Computed values

## rutile MgF2 (P42/mnm)
r2SCAN meta-GGA results
magnetic moment: 0.00 μB per atom

## PdPt₂Au (R3̄m)
r2SCAN meta-GGA results
remark: the magnetic order is undecided
magnetic moment: 0.15 μB per atom

## CsAgI2 (C2/c)
r2SCAN meta-GGA results
magnetic moment: 0.00 μB per atom

## LiCuS (F4̄3m)
r²SCAN+rVV10 results
magnetic moment: 0.00 μB per atom

## WSiO₄ (I4₁/a)
r²SCAN+U results
magnetic moment: 0.00 μB per atom

## Zn₂TeS (Pna2₁)
r²SCAN+rVV10 results
magnetic moment: 0.00 μB per atom

## Ge₂Si (P1̄)
r2SCAN meta-GGA results
magnetic moment: 0.00 μB per atom

## CuNbO4 (P21/m)
r2SCAN meta-GGA results
magnetic moment: 0.00 μB per atom

## MgAuAl₃ (Cmcm)
r2SCAN meta-GGA results
magnetic moment: 0.00 μB per atom

## Mn₃RhSi (P2₁3)
r2SCAN meta-GGA results
magnetic moment: 0.68 μB per atom

## YMn₂Co (P2/c)
r2SCAN meta-GGA results
magnetic moment: 0.00 μB per atom

## RhTaMoO₇ (P2₁2₁2)
r²SCAN+rVV10 results
magnetic moment: 0.00 μB per atom

## ZnSc₂S₄ (P4/mmm)
r2SCAN meta-GGA results
magnetic moment: 0.00 μB per atom

## calcite-type CoCO₃
r2SCAN meta-GGA results
magnetic moment: 0.00 μB per atom

## Ga₃WN₅ (P3m1)
r2SCAN meta-GGA results
magnetic moment: 0.00 μB per atom

## KLaNiN₂ (R3̄m)
r2SCAN meta-GGA results
magnetic moment: 0.00 μB per atom